First-principles data

TaNbCN in P3m1, no. 156, neutral nitrogen-on-carbon antisite defect (N_C), 36-atom cell, from the pure elements by MACE-MPA-0 (machine-learned potential) → E_f -1.60 eV
In5P4As in Imm2, (100) surface, 6.4 Å film by HSE06@PBE → CBM depth below vacuum 4.32 eV
PbSnSTe in R3m, no. 160 by PET-MAD-S 1.6 (machine-learned potential) → volume per atom 29.8 Å³ per atom
SeS in P4/mmm, (001) surface, 8.2 Å film by DFT (LDA) → surface energy σ 0.31 J/m2
BiNbO4 (bismuth niobate) in P2/c, no. 13, (010) surface, 5.7 Å film by DFT-PBE → ionisation energy 7.19 eV
TiO2 (titanium dioxide) in Pnma, no. 62, (010) surface, 5.6 Å film by revPBE → ionisation energy 7.59 eV [measured: TiO2 (phase not stated): ionisation energy 7.3 eV]
W2MoSi6 (100) in C2/m, no. 12, 5.9 Å film by DFT-PBEsol → surface energy σ 2.74 J/m2
SnSi5 in Fmm2, no. 42 by DFT-PBEsol → lattice parameter a 3.958 angstrom, cell length b 9.544 angstrom, c-axis length 29.71 angstrom
ordered Sn0.5Si0.5O2 (010) in Cmmm, no. 65, 13.0 Å film by DFT-PBE → ionisation energy 7.26 eV
Rb2KNaS6 in Cm by optB88-vdW → volume per atom 27.2 Å³ per atom
GeSb2Te4 (GST124) in R3m, no. 160 by DFT (r2SCAN) → computed band gap Eg 0.26 eV
SnSSe in C2/m, no. 12, two-dimensional crystal, 3 layers by PBE+D3(BJ) → ionisation energy 6.14 eV
ordered CdTe0.5Se0.5 in P-4m2, no. 115, neutral vacancy on the cadmium sublattice (V_Cd), 32-atom cell, from the pure elements by DFT-PBE (remark: doubtful) → E_f 2.65 eV
W2NbReS8, two-dimensional crystal by MACE-MPA-0 (machine-learned potential) → ΔEf -0.80 eV atom⁻¹
Y3ScCu4 in Im-3m, no. 229, neutral vacancy on the scandium sublattice (V_Sc), 32-atom cell, from the pure elements by DFT-PBE → E_f 1.78 eV
InGa2SbAs2 in P3m1, (11-20) surface, 10.7 Å film by AM05 → ionisation energy 4.68 eV
Al2Cu (001) in C2/m, no. 12, 13.5 Å film by DFT-PBE → density of states within about 0.2 eV of the Fermi energy 0.324 states/eV per atom
AlTaO4 in C2/m by HSE06@PBE → computed Eg^dir 6.340 eV
TaVO5 (010) in P21/m, no. 11, 7.4 Å film by DFT-PBEsol → CBM depth below vacuum 4.97 eV
ordered GaSe0.25S0.75 in Cm, no. 8, two-dimensional crystal, 3 layers by rev-vdW-DF2 (remark: doubtful) → CBM depth below vacuum 4.38 eV
BiSbSeTe2 in P-1, no. 2, neutral vacancy on the selenium sublattice (V_Se), 30-atom cell, from the pure elements by optB88-vdW (remark: doubtful: it includes the strain energy of another functional's geometry) → E_f 1.87 eV
wurtzite boron nitride (10-10), 11.1 Å film by HSE06@PBE → CBM depth below vacuum 1.98 eV [measured: BN (cubic, F-43m): electron affinity -0.3 eV]
ordered NiGe0.5Si0.5 in P21, no. 4 by PW91 → density of states within about 0.2 eV of the Fermi energy 0.395 states/eV per atom
ZrCl3 in P63/mcm, neutral Zr interstitial, 24-atom cell, Zr-rich by DFT (LDA) (remark: doubtful: it includes the strain energy of another functional's geometry) → E_f 1.15 eV
InCl (indium(I) chloride) in Cmcm, no. 63, (001) surface, 6.8 Å film by DFT (r2SCAN) → computed band gap Eg 2.31 eV
Co3NiSi4 in P21, no. 4 by DFT-PBE → minimum nearest-neighbour distance 2.294 angstrom
ordered Mg0.75Zn0.25Ge0.5Si0.5N2 in P1, no. 1 by PET-MAD-S 1.6+D3(BJ) (machine-learned potential) → volume per atom 11.0 Å³ per atom
C14 YOs2 in P63/mmc, no. 194, gadolinium on the yttrium site (Gd_Y), 1 in 12 by DFT-PBEsol → ΔE_sub 0.17 eV
orthorhombic zinc germanium nitride in Pna21, no. 33 by DFT-PBEsol → computed band gap Eg 1.85 eV [measured: band gap 3.3 eV (orthorhombic)]
Pd4Au3Ag2In3 (010) in Imm2, no. 44, 18.9 Å film by vdW-DF-cx (remark: doubtful: it includes the strain energy of another functional's geometry) → surface energy σ 1.45 J/m2
TaNiAl2 in I-4m2, (100) surface, 3.8 Å film by PW91 → E_vac − EF 4.05 eV
LiAg2Ga in Fm-3m, (110) surface, 4.5 Å film by SevenNet-l3i5 (machine-learned potential) → surface energy σ 0.62 J/m2